Calculated properties

With LAK on r2SCAN geometries, we obtain for a Ga atom (bonded to 4 O; 2.96 Å from the defect) at an O vacancy holding one H (charge -1; as H on metal; the missing O was bonded to 1 In and 2 Ga; nearest metals Ga at 1.7 Å, In at 1.9 Å, Ga at 2.1 Å, Ga at 3.1 Å and Ga at 3.6 Å) in amorphous In-Ga oxide (In:Ga = 1:5) (remark: such values missed their lab check; a learned potential made the glass; metals trap two of the electrons, and in HSE06 such forms are almost never as stable as charge +1; the sign means little, as η is near 1) a ⁷¹Ga quadrupole coupling constant (C_Q) of 15.3 MHz. With LAK on r2SCAN geometries, we obtain for a Ga atom (bonded to 4 O; 2.83 Å from the defect) at an O vacancy (charge +2; the missing O was bonded to 1 In, 1 Ga and 1 Zn; nearest metals Ga at 2.4 Å, In at 2.5 Å, Zn at 2.6 Å, Ga at 2.8 Å and Zn at 3.3 Å) in amorphous InGaZnO4 of low density (5.24 g/cm³) (remark: such values missed their lab check; a learned potential made the glass) a ⁷¹Ga quadrupole coupling constant (C_Q) of -13.1 MHz. Calculations on a Ga atom (bonded to 4 O at 1.83 to 1.89 Å) in amorphous Ga-Zn mixed oxide with a molar Ga-to-Zn ratio of 5:1 (no defects, quench #5) with LAK on r2SCAN geometries (remark: such values missed their lab check; a learned potential made the glass) yield a ⁷¹Ga quadrupole coupling constant (C_Q) of 10.0 MHz. With HSE06 on r2SCAN geometries, we obtain for a Ga atom (with a share of the trapped electrons; neighbours O at 1.86, 1.86 and 1.95 Å; nearest metal In at 2.59 Å; 3.9 Å from the defect) at interstitial H (charge -1; as a hydroxyl; nearest metals Ga at 2.5 Å, Zn at 2.5 Å, Ga at 2.5 Å, Ga at 2.5 Å and Ga at 2.7 Å) in amorphous InGaZnO_x (In/Ga/Zn molar ratio 1/4/1) (remark: such values missed their lab check; a learned potential made the glass; metals trap two of the electrons, and in HSE06 such forms are almost never as stable as charge +1; includes a lasting rearrangement of the glass; the sign means little, as η is near 1) a ⁷¹Ga quadrupole coupling constant (C_Q) of 26.0 MHz and an EFG asymmetry parameter η of 0.89.